- orthorhombic Li$_{2}$BaTe$_{2}$ (Pnma): DFT (r2SCAN) magnetic moment 0.00 μB/atom